Calculated properties

formula; space group; system; method; computed band gap [eV]
Ni8Fe3(110); No. 12; 9.5 Å slab; HSE12s; 0.00
ZnMg2O3(001); No. 129; 12.7 Å slab; MS1; 1.81
BiSbSe3; Pmn21; sheet, 1 layer; HSEsol; 1.32
PdFeSb4(001); No. 14; 12.8 Å slab; GGA-PBEsol; 0.00
AlGaPtSc; -; slab model of the (110) surface, approximately 12 Å thick, indexed in the ordered unit cell, with Zr on the outermost Sc sites; HSE; 0.00
Si8C2Sn3Ge3; No. 5; -; HSE; 0.00
Ga6InN4Sb3; No. 8; -; GGA-PBEsol; 0.00
PtIrZr2Si2(100); No. 31; 5.8 Å slab; SCAN+rVV10; 0.00
V2MnSn5Si; C2; -; PBEsol+DMFT; 0.00
Pt6NbTi; No. 123; -; r²SCAN; 0.00
YLa3Po4; No. 221; -; HISS; 0.00
Ga4Co2RuY(10-10); No. 166; 4.7 Å slab; HSE12s; 0.00